Computed values

With PBE0-D3(BJ)/SMD//B3LYP-D4, we obtain for the aqueous oxidation of the Si-P bond of SiH2(OH)-PH2 (a cluster model of phosphorus-doped silicon) by peracetic acid (3 further explicit waters, etchant at 1 mol/L, multistep oxidation) (remark: this method missed its lab check; in ωB97M-V/SMD it lies below a neighboring minimum, so is no barrier from that side) a Gibbs energy of the fifth transition state relative to the separated reactants (Si-P breaks and 2 H transfers, 25 °C) of -308.9 kJ/mol.

With ωB97M-V/SMD//B3LYP-D4, we obtain for the aqueous cleavage of the Si-N bond of Si(NH2)F2-NHSiH3 (a cluster model of silicon nitride) by H3PO4 (3 further explicit waters, etchant at 1 mol/L, associative path) (remark: this method missed its lab check) a G_rel of the 5th TS (Si-N bond scission, T = 25 °C, referenced to separated reactants) of -27.0 kJ/mol and a ΔG_PC relative to isolated reactants (T = 25 °C) of -61.9 kJ/mol.

With r2SCAN-D4/SMD//B3LYP-D4, we obtain for the H3PO4-induced splitting of the Si–N bond in a water-solvated silicon nitride cluster (Si(NH2)2F-NHSiH3) (6 further explicit waters, etchant at 1 mol/L, associative path) (remark: this method missed its lab check; in ωB97M-V/SMD it lies below a neighboring minimum, so is no barrier from that side) a ΔG‡ of TS5 measured from the separated reactants (H-transfer step, 25 °C) of -85.3 kJ/mol.

With ωB97M-V/C-PCM//B3LYP-D4, we obtain for Si-N bond breaking in silicon nitride (modeled by the cluster Si(NH2)2F-NHSiH3) by an aqueous HF/HOAc etchant (3 further explicit waters, etchant at 1 mol/L, its parts already together, associative path) (remark: this method missed its lab check) a ΔG‡ of TS5 measured from the separated reactants (H-transfer step, 25 °C) of -73.4 kJ/mol, a free energy of intermediate 5 (adduct) at 25 °C with respect to the separated reactants of -91.1 kJ/mol, a relative free energy of TS6 (Si-N scission, 25 °C, isolated reactants = 0) of -66.2 kJ/mol and a ΔG_PC relative to isolated reactants (T = 25 °C) of -84.4 kJ/mol.

With ωB97M-V/C-PCM//B3LYP-D4, we obtain for the HF-induced splitting of the Si–N bond in a water-solvated silicon nitride cluster (Si(NH2)2F-NHSiH3) (2 further explicit waters, etchant at 1 mol/L, associative path) (remark: this method missed its lab check; the vibrations don't confirm a saddle) a G_rel of the 5th TS (Si-N bond scission, T = 25 °C, referenced to separated reactants) of -29.4 kJ/mol.

Calculations on aqueous Ge-O scission with OH⁻ as the etching species (Ge(OH)F2-OGe(OH)3 cluster for GeO2) (3 further explicit waters, etchant at 1 mol/L, associative path) with r2SCAN-D4/SMD//B3LYP-D4 (remark: this method missed its lab check) yield a ΔG‡ of TS5 measured from the separated reactants (2 H transfers, 25 °C) of -63.2 kJ/mol, a free energy of intermediate 5 (adduct) at 25 °C with respect to the separated reactants of -74.8 kJ/mol, a relative free energy of TS6 (Ge-O scission, 25 °C, isolated reactants = 0) of -72.6 kJ/mol and a ΔG_PC relative to isolated reactants (T = 25 °C) of -103.5 kJ/mol.

Calculations on Si–N bond scission by aqueous HF/H3PO4 in the SiN_x model cluster Si(NH2)3-NHSiH3 (3 further explicit waters, etchant at 1 mol/L, its parts already together, associative path) with r2SCAN-D4/SMD//B3LYP-D4 (remark: this method missed its lab check) yield a ΔG‡ of TS5 measured from the separated reactants (H-transfer step, 25 °C) of -124.6 kJ/mol, a free energy of intermediate 5 (adduct) at 25 °C with respect to the separated reactants of -129.8 kJ/mol, a relative free energy of TS6 (Si-N scission, 25 °C, isolated reactants = 0) of -91.8 kJ/mol and a ΔG_PC relative to isolated reactants (T = 25 °C) of -140.9 kJ/mol.

With LC-ωPBE-D3(BJ)/SMD//B3LYP-D4, we obtain for the aqueous oxidation of the Ga-As bond of GaCl2(H2O)-AsH2 (a cluster model of GaAs) by Br2 (3 further explicit waters, etchant at 1 mol/L, multistep oxidation) (remark: this method missed its lab check; in ωB97M-V/SMD it lies below a neighboring minimum, so is no barrier from that side; includes the metal's uptake of water; the metal may hold too few waters) a ΔG‡ of TS5 measured from the separated reactants (H-transfer step, 25 °C) of -142.3 kJ/mol.

Calculations on HO2⁻-induced Si–O scission in SiF3-OSi(OH)3 (a cluster mimicking SiO2) in aqueous medium via a pathway that preserves the reagent's O–O bond (3 further explicit waters, etchant at 1 mol/L, associative path) with PBE0-D3(BJ)/SMD//B3LYP-D4 (remark: this method missed its lab check; the vibrations don't confirm a saddle) yield a ΔG‡ of TS5 measured from the separated reactants (H-transfer step, 25 °C) of -16.8 kJ/mol.

With r2SCAN-D4/SMD//B3LYP-D4, we obtain for HF attack on a Ge(OH)F2-OGe(OH)3 cluster representing GeO2 with Ge–O bond rupture in aqueous medium (3 further explicit waters, etchant at 1 mol/L, associative path) (remark: this method missed its lab check) a G_rel of the 5th TS (Ge-O bond scission, T = 25 °C, referenced to separated reactants) of 1.0 kJ/mol and a ΔG_PC relative to isolated reactants (T = 25 °C) of -24.6 kJ/mol.

Calculations on Si–Si oxidation by HO2⁻(aq) in silicon modeled as the SiF3-SiH3 cluster (3 further explicit waters, etchant at 1 mol/L, multistep oxidation) with ωB97M-V/SMD//B3LYP-D4 (remark: this method missed its lab check) yield a Gibbs energy of the fifth transition state relative to the separated reactants (Si-O forms, Si-Si breaks, O-O breaks and H transfer, 25 °C) of -15.4 kJ/mol and a ΔG_PC relative to isolated reactants (T = 25 °C) of -608.7 kJ/mol.

Calculations on aqueous Ge-O scission with H3PO4 as the etching species (GeF3-OSiH3 cluster for SiGe oxide) (3 further explicit waters, etchant at 1 mol/L, associative path) with LC-ωPBE-D3(BJ)/SMD//B3LYP-D4 (remark: this method missed its lab check) yield a G_rel of the 5th TS (Ge-O bond scission, T = 25 °C, referenced to separated reactants) of 4.8 kJ/mol and a ΔG_PC relative to isolated reactants (T = 25 °C) of -16.4 kJ/mol.

With LC-ωPBE-D3(BJ)/SMD//B3LYP-D4, we obtain for the nucleophilic cleavage by F⁻ of the Si–N bond in the Si(NH2)F2-NHSiH3 cluster model of Si3N4 in aqueous media (3 further explicit waters, etchant at 1 mol/L, associative path) (remark: this method missed its lab check; in ωB97M-V/SMD it lies below a neighboring minimum, so is no barrier from that side) a ΔG‡ of TS5 measured from the separated reactants (H-transfer step, 25 °C) of 6.7 kJ/mol.

With LC-ωPBE-D3(BJ)/SMD//B3LYP-D4, we obtain for aqueous-phase Si–O bond scission in the SiO2 cluster model Si(OSiH3)3-OH by HF in the presence of HCl (3 further explicit waters, etchant at 1 mol/L, its parts already together, associative path) (remark: this method missed its lab check) a G_rel of the 5th TS (Si-O bond scission, T = 25 °C, referenced to separated reactants) of 44.4 kJ/mol and a ΔG_PC relative to isolated reactants (T = 25 °C) of 4.9 kJ/mol.

Calculations on the aqueous cleavage of the Si-O bond of Si(OSiH3)F2-OSiH3 (a cluster model of SiO2) by H2PO4⁻ (3 further explicit waters, etchant at 1 mol/L, associative path) with r2SCAN-D4/SMD//B3LYP-D4 (remark: this method missed its lab check) yield a G_rel of the 5th TS (Si-O bond scission, T = 25 °C, referenced to separated reactants) of 38.0 kJ/mol and a ΔG_PC relative to isolated reactants (T = 25 °C) of 14.8 kJ/mol.

Calculations on the aqueous cleavage of the Si-O bond of Si(OSiH3)2(OH)-OH (a cluster model of SiO2) by HF with H3O⁺ (3 further explicit waters, etchant at 1 mol/L, its parts already together, associative path) with r2SCAN-D4/SMD//B3LYP-D4 (remark: this method missed its lab check) yield a G_rel of the 5th TS (Si-O bond scission, T = 25 °C, referenced to separated reactants) of 35.3 kJ/mol and a ΔG_PC relative to isolated reactants (T = 25 °C) of 0.9 kJ/mol.

With PBE0-D3(BJ)/SMD//B3LYP-D4, we obtain for the reaction in which H2PO4⁻ helps water split the Si–N bond of the silicon nitride model fragment SiF3-N(SiH3)2 in an aqueous medium (3 further explicit waters, etchant at 1 mol/L, associative path) (remark: this method missed its lab check; in ωB97M-V/SMD it lies below a neighboring minimum, so is no barrier from that side) a Gibbs energy of the fifth transition state relative to the separated reactants (Si-N breaks and H transfer, 25 °C) of 8.4 kJ/mol.

Calculations on aqueous-phase scission of the germanium–oxygen bond in GeCl3-OGeH3 (a molecular model for GeO2) by H2O2 (whose oxygen–oxygen bond stays intact) (3 further explicit waters, etchant at 1 mol/L, associative path) with ωB97M-V/C-PCM//B3LYP-D4 (remark: this method missed its lab check; in ωB97M-V/SMD it lies below a neighboring minimum, so is no barrier from that side) yield a ΔG‡ of TS5 measured from the separated reactants (H-transfer step, 25 °C) of 51.4 kJ/mol and a Gibbs energy of the sixth transition state relative to the separated reactants (H transfer, 25 °C) of 54.8 kJ/mol.

Calculations on the aqueous cleavage of the Si-N bond of Si(NH2)3-N(SiH3)2 (a cluster model of silicon nitride) by water (helped by NH4⁺) (3 further explicit waters, etchant at 1 mol/L, associative path) with LC-ωPBE-D3(BJ)/SMD//B3LYP-D4 (remark: this method missed its lab check; in ωB97M-V/SMD it lies below a neighboring minimum, so is no barrier from that side) yield a ΔG‡ of TS5 measured from the separated reactants (H-transfer step, 25 °C) of 11.9 kJ/mol.

Calculations on Si–N bond scission in aqueous Si(NH2)3-NHSi(CH3)3, a molecular model of SiCN, by H2O with the aid of H3PO4 (3 further explicit waters, etchant at 1 mol/L, associative path) with PBE0-D3(BJ)/SMD//B3LYP-D4 (remark: this method missed its lab check; the vibrations don't confirm a saddle) yield a ΔG‡ of TS5 measured from the separated reactants (H-transfer step, 25 °C) of -17.4 kJ/mol.

With r2SCAN-D4/SMD//B3LYP-D4, we obtain for the aqueous cleavage of the Si-N bond of Si(NH2)3-NHSiH3 (a cluster model of silicon nitride) by acid hydrolysis with H3O⁺ (3 further explicit waters, etchant at 1 mol/L, associative path) (remark: this method missed its lab check; in ωB97M-V/SMD it lies below a neighboring minimum, so is no barrier from that side) a ΔG‡ of TS5 measured from the separated reactants (H-transfer step, 25 °C) of -71.5 kJ/mol.

Calculations on the aqueous oxidation of the Si-H bond of SiHF2-H by HO2⁻ (3 further explicit waters, etchant at 1 mol/L, multistep oxidation) with ωB97M-V/SMD//B3LYP-D4 (remark: this method missed its lab check; probably too high, as this functional overestimates saddles with a long O-O bond) yield a Gibbs energy of the fifth transition state relative to the separated reactants (H-O forms, Si-H breaks, O-O breaks and H transfer, 25 °C) of 27.0 kJ/mol.

Calculations on HO2⁻-induced Si–O scission in SiF3-OSiH3 (a cluster mimicking SiO2) in aqueous medium via a pathway that preserves the reagent's O–O bond (3 further explicit waters, etchant at 1 mol/L, associative path) with LC-ωPBE-D3(BJ)/SMD//B3LYP-D4 (remark: this method missed its lab check; in ωB97M-V/SMD it lies below a neighboring minimum, so is no barrier from that side) yield a G_rel of the 5th TS (Si-O bond scission, T = 25 °C, referenced to separated reactants) of -24.1 kJ/mol.

With r2SCAN-D4/SMD//B3LYP-D4, we obtain for the aqueous reaction Si(NH2)(OH)2-NH2 + OH⁻ (Si–N scission, SiN_x cluster model) (3 further explicit waters, etchant at 1 mol/L, associative path) (remark: this method missed its lab check; in ωB97M-V/SMD it lies below a neighboring minimum, so is no barrier from that side) a ΔG‡ of TS5 measured from the separated reactants (H-transfer step, 25 °C) of -5.2 kJ/mol and a relative free energy of TS6 (Si-N scission, 25 °C, isolated reactants = 0) of -1.7 kJ/mol.

Calculations on the wet-etch step in which aqueous HF breaks the Si-O bond of the arsenic-doped oxide model SiF3-OAs(OH)2 (3 further explicit waters, etchant at 1 mol/L, associative path) with ωB97M-V/C-PCM//B3LYP-D4 (remark: this method missed its lab check) yield a G_rel of the 5th TS (Si-O bond scission, T = 25 °C, referenced to separated reactants) of 23.3 kJ/mol and a ΔG_PC relative to isolated reactants (T = 25 °C) of -4.9 kJ/mol.